Calculations on InWTi₂ (space group P4/mmm) with TM yield a N(E) within ~0.2 eV of EF of 0.612 states/eV per atom and a ⟨vF⟩ of 3.560 10⁵ m/s.

With DFT (PBEsol), we obtain for RhKF₆ (space group R3̄) a minimum optical phonon frequency ω_min at the Γ point (imaginary modes negative) of 42.19 1/cm.

Calculations on PbMg₂Se₄ (space group I4̄2m) with DFT (PBEsol) (remark: doubtful) yield an effective mass of electrons of 0.13 m_e.

Calculations on TlPO₄ (space group I4̄) with hybrid DFT (HSE06) (remark: doubtful: it relaxed to a cell whose proportions differ from the given one's by over 8%) yield a calculated E_gap of 3.90 eV.

With SCAN, we obtain for ordered BaGa₀.₅Al₀.₅ (space group R3m) (+4.5% biaxial strain parallel to (0001)) (remark: doubtful) a ⟨vF⟩ of 2.521 10⁵ m/s.

Calculations on 1T-SnSe2 (space group P-3m1) (+1.5% uniaxial strain along [11-20]) with r2SCAN+D3(BJ) yield a mean transverse normal strain of -0.442 %.

Calculations on Rb₂SeCl₄IBr (space group I4mm) (+1.5% shear, axes [100] and [001]) with DFT (r2SCAN) (remark: without LO-TO splitting) yield an ω_max(Γ) of 265 1/cm.

With DFT (r2SCAN), we obtain for ZnBeTe₂ (space group P4̄m2) (+0.8% axial strain in the [110] direction) a mean transverse normal strain of -0.240 %.

Calculations on Ir₇W (space group Fm3̄m) with hybrid DFT (HSE06) yield a volume per atom of 14.1 Å3/atom.

With DFT (r2SCAN), we obtain for Mg2SiGe2 (space group Cm) a Debye temperature ΘD from the average sound velocity of 285.9 K.

Calculations on Sn2TaNbO7 (space group Cm) with DFT (PBEsol) yield a volume per atom of 13.8 Å3/atom.

Calculations on RuNbSi (space group P6̄m2) (+2% biaxial strain parallel to (101̄0)) with rev-vdW-DF2 yield a minimum optical phonon frequency ω_min at the Γ point (imaginary modes negative) of 120.4 1/cm.